Calculated properties

Calculations on a defect pair of Si-site Ge and a H interstitial defect in beta-silicon nitride (total magnetic moment 1 μB for q = 0 and 0 μB for q = -1) with DD-r2SCAN + one-dimensional multiphonon theory with HSE06 coupling (remark: it has rearranged away from the named sites; one charge is never the lowest (negative U); from an extrapolated curve; other routes probably dominate; such values missed their lab check badly, and real capture can be far faster) yield a direct multiphonon hole capture cross-section at 300 K, charge state -1 of 2.8e-21 cm².